First-principles data

formula, space group, case, theory, formation energy per atom [eV/atom]
BaRe4O12, Im-3m, -, r2SCAN meta-GGA, -1.92
TiCuSbS₄, Pnma, -, r2SCAN+rVV10, -0.83
W₂TiO₆, Cmmm, -, r2SCAN+U, -2.18
Cu₂FeHf, P1, -, r2SCAN meta-GGA, -0.17
Pd₄Mn, I4/m, -, r2SCAN meta-GGA, -0.29
Au₃Zr₂, Cmcm, no spin, r2SCAN meta-GGA, -0.58
InGeO, P2/m, -, r2SCAN meta-GGA, -0.94
HfGaBO₅, P1̄, -, r2SCAN meta-GGA, -2.81